First-principles data

monoclinic TiV6Mn2 intermetallic (space group C2/m), (100)-oriented surface, thickness t = 8.8 Å
functional: r2SCAN+rVV10
calculated bandgap: 0.00 eV

Co3PdNi6 (space group P21/m)
functional: r²SCAN
calculated bandgap: 0.00 eV

tetragonal Cs2VF4 (cesium vanadium fluoride) (space group I4/mmm), (001)-oriented surface, thickness t = 7.3 Å
functional: HSE06
remark: not the ground state
calculated bandgap: 1.67 eV

PdCuGa (space group I4mm), (100) surface, 6.2 Å film
functional: r²SCAN
calculated bandgap: 0.00 eV

rhombohedral NiCuAl3 intermetallic (space group R3m)
functional: HSE06
calculated bandgap: 0.00 eV

rhombohedral SnAsSe3 (space group R3m), atomically thin sheet, 1L
functional: rev-vdW-DF2
calculated bandgap: 0.00 eV

SeS7 (space group P1)
functional: HSE06+D3(BJ)
calculated bandgap: 2.58 eV

orthorhombic copper germanium selenide (space group Cmc2_1), (100)-oriented surface, thickness t = 5.8 Å
functional: HSE06
calculated bandgap: 1.70 eV
experiment: bulk Cu2GeSe3 (monoclinic): band gap = 0.78 eV

tetragonal Y2PdGa intermetallic (space group P4/mmm), (110)-oriented surface, thickness t = 7.4 Å
functional: HSE06
calculated bandgap: 0.00 eV

orthorhombic TaSn2 intermetallic (space group Fddd), (010)-oriented surface, thickness t = 7.3 Å
functional: PBEsol
calculated bandgap: 0.00 eV

monoclinic Sr5AgO6 (strontium silver oxide) (space group C2/m), (010)-oriented surface, thickness t = 15.8 Å
functional: HSE06
calculated bandgap: 0.00 eV

K2SrCdBi2 (space group P-4m2)
functional: HSE06
calculated bandgap: 0.60 eV

monoclinic HgZn4SeTe4 (space group Cm), (010)-oriented surface, thickness t = 8.6 Å
functional: HSE06
calculated bandgap: 2.33 eV

Mg2VI6 (space group P-31m), sheet, 1 layer
functional: PBEsol+DMFT
calculated bandgap: 2.88 eV

tetragonal Ru2AlSi (ruthenium aluminum silicide) (space group P4/mmm)
functional: HSE06
calculated bandgap: 0.00 eV

rhombohedral Hf3N (hafnium nitride) (space group R-3c)
functional: HSE06
calculated bandgap: 0.00 eV

tetragonal Pd2CuIn3 intermetallic (space group P4/mmm)
functional: HSE06
calculated bandgap: 0.00 eV

orthorhombic tin(II) sulfide (space group P2_12_12_1)
functional: r²SCAN
calculated bandgap: 1.36 eV
experiment: SnS (orthorhombic, Pnma): band gap = 1.08 eV

rhombohedral Pd3Se2 (palladium selenide) (space group R32)
functional: HSE06
calculated bandgap: 0.00 eV

CsTl3Cd2Ti2O8 (space group P-4)
functional: r2SCAN50+SOC
calculated bandgap: 5.94 eV

LiCaCoH6 (space group F-43m), (110) surface, 9.4 Å film
functional: HSEsol
calculated bandgap: 4.19 eV

tetragonal IrCuO4 (iridium copper oxide) (space group I4_1md), (110)-oriented surface, thickness t = 4.4 Å
functional: PBEsol
calculated bandgap: 0.00 eV

trigonal HgZn3STe3 (space group P3m1), (11-20)-oriented surface, thickness t = 10.6 Å
functional: HSE06
calculated bandgap: 1.90 eV

orthorhombic Hf2Zr2CN (space group Cmmm)
functional: HSE06
calculated bandgap: 0.00 eV

rhombohedral LaPdGaAl intermetallic (space group R3m), (11-20)-oriented surface, thickness t = 6.4 Å
functional: LDA
calculated bandgap: 0.00 eV

tetragonal Sc4Co intermetallic (space group I4/m)
functional: HSE06
calculated bandgap: 0.00 eV

orthorhombic HfNb2P (hafnium niobium phosphide) (space group Cmcm)
functional: TM
calculated bandgap: 0.00 eV

tetragonal YOs2Si2 (yttrium osmium silicide) (space group I4/mmm), (100)-oriented surface, thickness t = 4.1 Å
functional: LDA
calculated bandgap: 0.00 eV

tetragonal CaMnFeSi2 (calcium manganese iron silicide) (space group I-4m2), (100)-oriented surface, thickness t = 7.7 Å
functional: BLYP
calculated bandgap: 0.00 eV

Fe2Co4CGe2, (101)-oriented film, parent-cubic {111} orientation, thickness of about 12 Å, with replacement of the outermost cobalt by iridium
functional: HSE06
calculated bandgap: 0.00 eV

orthorhombic silicon monotelluride (space group Cmc2_1), atomically thin sheet, layer count 3
functional: r2SCAN+D3(BJ)
calculated bandgap: 0.74 eV
experiment: bulk SiTe (amorphous): optical gap = 1.24 eV (mobility edge to mobility edge transition, pump-probe reflectivity)

monoclinic Zn2SnPbAs2Sb2 (space group C2)
functional: vdW-DF2
calculated bandgap: 0.00 eV